Simulation summary

Calculations on ordered Mg0.75Cd0.25S (space group P-43m) (biaxial ε_∥ = -3%, (111) plane) with GLLB-SC yield a calculated bandgap of 4.78 eV.